Formula & Symmetry & Theory & Result \\
\hline
IrGeAs & P21/c & DFT (r2SCAN) & electric field gradient Vzz at Ir 33.7 ×10²¹ V/m²; ηQ(Ir) 0.66; abs(CQ) for Ir 665 MHz; highest Ir NQR frequency 356 MHz \\
Ga₁₂AuLa₂ & #125 & DFT (r2SCAN) & ηQ(La) 0.30; electric field gradient Vzz at Au 6.48 ×10²¹ V/m²; ηQ(Au) 0.00 \\